DFT results

Zn<sub>5</sub>NiTi<sub>4</sub> (P4/mmm) / r2SCAN / avg. Bader charge (Ti) 1.02 e / avg. Bader charge (Ni) -0.29 e / avg. Bader charge (Zn) -0.76 e
ScCsTeSe (R3m) / r2SCAN+rVV10 / avg. Bader charge (Cs) 0.75 e / avg. Bader charge (Sc) 1.77 e / avg. Bader charge (Te) -1.19 e / avg. Bader charge (Se) -1.32 e
GaCo<sub>4</sub>Mn<sub>15</sub> (P4/mmm) / r2SCAN / avg. Bader charge (Mn) 0.18 e / avg. Bader charge (Co) -0.54 e / avg. Bader charge (Ga) -0.51 e
Sc2Pt2Bi (P4/mbm) / r2SCAN / avg. Bader charge (Sc) 1.66 e / avg. Bader charge (Pt) -1.55 e / avg. Bader charge (Bi) -0.22 e
Pt<sub>2</sub>CaGe (Cmcm) / r2SCAN / avg. Bader charge (Ca) 1.40 e / avg. Bader charge (Pt) -0.89 e / avg. Bader charge (Ge) 0.38 e
alphaII-oxovanadium(V) phosphate / r2SCAN+rVV10 / avg. Bader charge (V) 2.37 e / avg. Bader charge (P) 3.89 e / avg. Bader charge (O) -1.25 e
AlZr<sub>2</sub>Si (Amm2) / r2SCAN / avg. Bader charge (Zr) 1.22 e / avg. Bader charge (Al) -0.13 e / avg. Bader charge (Si) -2.32 e
MgRhIrSi (F-43m) / r2SCAN / avg. Bader charge (Mg) 1.63 e / avg. Bader charge (Rh) -0.85 e / avg. Bader charge (Ir) -1.54 e / avg. Bader charge (Si) 0.77 e
LiCe₂AgO₂Te₂ (P-4m2) / r2SCAN / avg. Bader charge (Li) 0.88 e / avg. Bader charge (Ag) -0.02 e / avg. Bader charge (Ce) 2.01 e / avg. Bader charge (O) -1.34 e / avg. Bader charge (Te) -1.09 e
K2CoSiO4 (Pca21) / r2SCAN+U / avg. Bader charge (K) 0.85 e / avg. Bader charge (Co) 1.35 e / avg. Bader charge (Si) 3.30 e / avg. Bader charge (O) -1.58 e
RbY(SO4)2 (P2/c) / r2SCAN / avg. Bader charge (Rb) 0.92 e / avg. Bader charge (Y) 2.36 e / avg. Bader charge (S) 4.08 e / avg. Bader charge (O) -1.43 e
Mg2Pd9Sb (P4/mmm) / r2SCAN / avg. Bader charge (Mg) 1.62 e / avg. Bader charge (Pd) -0.44 e / avg. Bader charge (Sb) 0.70 e
C<sub>22</sub>H<sub>24</sub>N<sub>2</sub>O<sub>18</sub> (P-1) / r2SCAN+rVV10 / avg. Bader charge (C) 0.65 e / avg. Bader charge (H) 0.43 e / avg. Bader charge (O) -1.25 e / avg. Bader charge (N) -1.18 e
Zn<sub>2</sub>NiTi (I4/mmm) / r2SCAN / avg. Bader charge (Ti) 1.32 e / avg. Bader charge (Ni) -0.81 e / avg. Bader charge (Zn) -0.25 e
UAc<sub>2</sub>NaSe<sub>6</sub> (R3) / r2SCAN+rVV10 / avg. Bader charge (Na) 0.85 e / avg. Bader charge (Ac) 2.06 e / avg. Bader charge (U) 2.02 e / avg. Bader charge (Se) -1.16 e
Al<sub>5</sub>CuNi<sub>4</sub> (P4/mmm) / r2SCAN / avg. Bader charge (Ni) -1.92 e / avg. Bader charge (Cu) -1.38 e / avg. Bader charge (Al) 1.82 e